DFT results

We ran PBEsol on WCr8 (I4/mmm) and found that its electronic DOS in a window of about ±0.2 eV centered on the Fermi energy is 0.663 states/eV per atom.
When substitutional selenium on the oxygen site (Se_O) in SrRu2O6 (P-31m) (substituted fraction x = 1/18) is calculated with SevenNet-l3i5+D3(BJ) (machine-learned potential) (remark: doubtful: the cells may differ in a second way, such as a distortion that only some of them made, so their differences needn't come from the stated change), the substitutional energy is 2.1 eV.